DFT results

1. OH-terminated amorphous HfO$_{2}$ (6.7 OH nm⁻²), reaction O-H* + HfCp(NMe2)3 → O-Hf(C5H5)(NMe2)2* + HNMe2 (HfCp(NMe2)3 = (cyclopentadienyl)tris(dimethylamido)hafnium) at a full inhibitor layer of acetic acid (bound by AcOH + OH* → C2H3O2* + H2O; 6.7 per nm²), less one molecule per cell,, 1.19 nm² surface unit cell, gas-phase pressure of 10 Pa: transition-state theory on optB88-vdW//r2SCAN+rVV10 (remark: not checked against measurements; a surface atom is drawn up, over an unknown barrier; from a constrained structure, not a true saddle; one patch of a glass that a learned potential made; other bonds change too; the inhibitors move aside, over an unknown barrier; the separated products may be too high; the top may be a constrained point on the way into the layer; with estimated vibrations) log10 of the site-normalized net reaction rate in s⁻¹ at 150 °C, with competing channels neglected -19.9, log10 of the site-normalized net reaction rate in s⁻¹ at 250 °C, with competing channels neglected -17.4, log10 of the site-normalized net reaction rate in s⁻¹ at 350 °C, with competing channels neglected -15.8
2. TiN (100), bare, reaction [C6H5N]H* + InCp → [C6H5N]In* + CpH (InCp = (cyclopentadienyl)indium) at a full inhibitor layer of aniline (bound by aniline → C6H6N* + ½ H2; 4.5 per nm²), less one molecule per cell,, 1.78 nm² surface unit cell, gas-phase pressure of 10 Pa: transition-state theory on optB88-vdW//r2SCAN+rVV10 (remark: not checked against measurements; with estimated vibrations) base-10 logarithm of the reverse rate coefficient in s⁻¹ at 250 °C 5.1, Arrhenius activation energy for product desorption into the gas phase at 250 °C 0.71 eV, log10 of the desorption rate constant of the gaseous product in s⁻¹ at 250 °C 9.8, log10 of the reaction probability at 250 °C -12.3
3. methylated amorphous SiO2 (a model of SiOCH), with 2.8 Si-CH3 and 1.4 OH per nm², carrying the product of O-H* + Mo(C6H6)2 → O-Mo(C6H6)(C6H6·H)*, H2 adsorbed, lateral cell area: 1.45 nm²: transition-state theory on r2SCAN+rVV10 (remark: not checked against measurements; one patch of a glass that a learned potential made; the slab may have a lower form) log10 of the pre-exponential factor for molecular desorption in s⁻¹ at 250 °C 12.5, log10 of the rate coefficient for molecular desorption in s⁻¹ at 150 °C 12.9, log10 of the rate coefficient for molecular desorption in s⁻¹ at 250 °C 12.8, log10 of the rate coefficient for molecular desorption in s⁻¹ at 350 °C 12.8, log10 of the rate coefficient for molecular desorption in s⁻¹ at 450 °C 12.7
4. bare Ru(0001), reaction Hf(NMe2)4 → C8H23HfN4* + H* (by C-H scission; Hf(NMe2)4 = tetrakis(dimethylamido)hafnium) at a full inhibitor layer of 1-octanethiol (bound by OctSH → C8H17S* + ½ H2; 5.7 per nm²), less one molecule per cell,, 1.57 nm² cell: optB88-vdW//r2SCAN+rVV10 (remark: not checked against measurements; from a constrained structure, not a true saddle; the reference layer relaxed to a lower form) ΔE$_{TS}$ (vs. separated reactants) 2.59 eV, E$_{a}$ from the adsorbed state 3.43 eV, ΔE$_{TS}$, inhibited minus uninhibited surface, each at its best site 5.32 eV
5. pristine W(110), (tert-butyl)(dimethylamino)dimethylsilane adsorbed, 1.13 nm² surface unit cell, gas-phase pressure of 10 Pa: transition-state theory on r2SCAN+rVV10 common logarithm of the fraction of sites occupied by the intact molecule at equilibrium at 250 °C, disregarding reactions -4.1
6. pristine Cu(111), HfCl4 adsorbed on a full inhibitor layer of 1,3-diisopropylimidazol-2-ylidene (bound by IiPr → IiPr*; 1.3 per nm²), less one molecule per cell,, lateral cell area: 1.48 nm²: r2SCAN+rVV10 (remark: not checked against measurements) ΔE$_{ads}$ for the molecularly adsorbed state (negative = stable) -1.58 eV